With rev-vdW-DF2, we obtain for the band of the antisymmetric C-H stretch of CH3 bonded to Si (2 modes per cell) at the reacting site after the step N-H* + SiMe2(NMe2)2 → N-SiMe(NMe2)2* + CH4 on (0001)-oriented β-Si$_{3}$N$_{4}$ with 6.0 NH$_{2}$ and 6.0 NH surface species per nm² (slab model with a cell area of 1.5 nm²) (remark: such values missed their lab check in r2SCAN+rVV10; the product may have lower forms) an intensity-weighted average harmonic wavenumber of 2996 cm-1.

Calculations on the exchange of a solute Al atom with a neighboring W vacancy in W in Im$\bar{3}$m, cubic (jump vector (0.5, 0.5, 0.5) in fractional coordinates, jump length 2.74 Å) with DFT-PBEsol (remark: not checked against measurements) yield an activation barrier for the jump of 0.59 eV.

With r²SCAN+rVV10, we obtain for a freestanding rutile-type TiO$_{2}$ (P42/mnm) nanosheet with (100) faces and a thickness of 6 cation layers (2×2 slab model with a 54 Å² cross section, 3 HCl added to each of its two faces) (remark: not checked against measurements; sensitive to the arrangement of H) a mean bond length of Cl bound to 1 cation (at the face with the higher vacuum level) of 2.33 Å, a mean Bader charge of Cl bound to 1 cation (at the face with the higher vacuum level) of -0.58 e, a mean d(M–Cl_2c) on the higher-E$_{vac}$ face of 2.42 Å, a mean Bader charge q$_{B}$ of chlorine with 2 cation neighbours at the face where the vacuum level is higher of -0.58 e, a mean d(M–O_2c) on the higher-E$_{vac}$ face of 1.83 Å and a mean Bader charge q$_{B}$ of oxygen with 2 cation neighbours at the face where the vacuum level is higher of -1.06 e.

With HSE06 on r²SCAN geometries, we obtain for an O atom (neighbours Ga at 1.87 Å (which has 4 O), Zn at 1.94 Å (3 O), In at 2.11 Å (4 O); 2.48 Å from the defect) at an O vacancy holding one H (charge 0; as H on metal; the missing O was bonded to 2 In and 2 Zn; nearest metals Zn at 1.7 Å, Zn at 1.7 Å, In at 2.7 Å, Ga at 3.0 Å and In at 3.2 Å) in a-InGaZnO$_{4}$ cooled at a rate of 270 × 10¹² K/s (remark: a learned potential made the glass; the structure isn't a minimum in HSE06; it may ionize in a larger cell; this form is never the stable one in HSE06) a s-projected atomic spin population (PAW sphere) of 0.006 electrons and a p-orbital spin population in the atom's PAW sphere of 0.066 electrons.

With PBE0-D3(BJ)//ωB97X-D3(BJ), we obtain for the gas-phase ion-pair formation e⁻ + BH(OH2) → B(OH2)⁺ + H⁻ + e⁻ (remark: not checked against measurements; a structure keeps a stray imaginary mode; the neutral has a lower form) a thermochemical onset at 0 K of 9.30 eV.

Calculations on vapor-phase SiH$_{2}$ insertion into a bond of MoO$_{2}$F$_{2}$ producing MoO$_{2}$(SiH$_{2}$F)F with PW6B95-D3(BJ)//ωB97X-D3(BJ) (remark: the same calculation in ωB97M-V missed its lab check on transition metals' reaction enthalpies; a species has a lower, rearranged form) yield a reaction enthalpy ΔH$_{r}$ (298 K) of -238.4 kJ mol⁻¹.

Calculations on the reaction Si-O + HF → Si-F + H-O of one molecule with one Si-O bond in Si$_{4}$O$_{5}$N$_{2}$ (amorphous) (reactant complex, for one Si–O bond (1.64 Å, Si–O–Si angle 94°) chosen for a low-lying TS, with 3 O and 1 N around the attacked Si and 2 Si around the leaving O) with r²SCAN+rVV10 (remark: a learned potential made the glass) yield a Si–O distance (attacked atom to leaving atom) of 1.66 Å, a separation between the Si under attack and the incoming molecule's F of 3.18 Å, a F(molecule)–H(transferred) distance of 0.96 Å and an O(leaving)–H(transferred) distance of 1.62 Å.

With r²SCAN with HSE06 band edges, we obtain for interstitial Al in sinoite (Si$_{2}$ON$_{2}$) (at the chemical-potential limit giving the lowest formation energy, Δμ(Al) = -1.27 eV (elemental reference)) (remark: a lower state may be missing; not checked against measurements) a formation energy in the +1 charge state with the Fermi level at the valence band maximum of 2.01 eV, a formation energy in the -2 charge state with the Fermi level at the valence band maximum of 15.71 eV and a midgap formation energy of 5.32 eV.

Calculations on a shorted TiN/PbTiO$_{3}$/TiN ferroelectric capacitor (tetragonal P4mm film, all layers (001)-oriented) (16 cation planes thick, ending in TiO2 below and PbO above, rock-salt TiN strained to fit the film, abrupt single-domain model, polarized away from the top interface, planes counted from the interface that the polarization points away from) with r²SCAN+rVV10 (remark: not checked against measurements; the electrode is strained by up to 8.1%) yield a DOS(E$_{F}$) of cation plane 1 of 0.10 per eV per cation, a DOS(E$_{F}$) of cation plane 2 of 0.58 per eV per cation, a DOS(E$_{F}$) of cation plane 3 of 0.0094 per eV per cation, a DOS(E$_{F}$) of cation plane 4 of 0.39 per eV per cation, a DOS(E$_{F}$) of cation plane 5 of 0.0040 per eV per cation and a DOS(E$_{F}$) of cation plane 6 of 0.33 per eV per cation.

Calculations on an AlH$_{3}$ adsorbate on γ-phase TiAl(110) with Al termination with rev-vdW-DF2 yield a minimum Al(ads)-Al(surf) bond distance of 2.55 Å, a shortest Al–Ti bond length between adsorbate and surface of 2.76 Å, a shortest H–Al bond length between adsorbate and surface of 1.71 Å, a shortest H–Ti bond length between adsorbate and surface of 1.88 Å and a max. Al-H bond length (adsorbate) of 1.92 Å.

With scalar-relativistic LDA, we obtain for the isolated neutral P–Se diatomic system (state: lowest found, energy reference: free atoms) (remark: not checked against measurements) an interatomic potential at 0.2 Å of 9595.9 eV, an interatomic potential at 0.25 Å of 5955.4 eV, an interatomic potential at 0.3 Å of 3854.9 eV, an interatomic potential at 0.35 Å of 2615.2 eV, an interatomic potential at 0.4 Å of 1854.2 eV and an interatomic potential at 0.45 Å of 1364.8 eV.

With RPBE + harmonic transition-state theory on rescaled r²SCAN geometries and vibrations, we obtain for Cl$_{i}$ migration in AlOs in Pm$\bar{3}$m, cubic (p(HCl) = p(H$_{2}$) = 1 bar, assuming a dilute solution and no compound formation) (remark: not checked against measurements; the small cell strains the saddle, raising its energy; the barrier differs much at the rougher settings that chose the path) a log₁₀[Φ/(atoms m⁻¹ s⁻¹)] at 100 °C of -89.3, a log₁₀[Φ/(atoms m⁻¹ s⁻¹)] at 400 °C of -41.8 and a log₁₀[Φ/(atoms m⁻¹ s⁻¹)] at 800 °C of -19.7.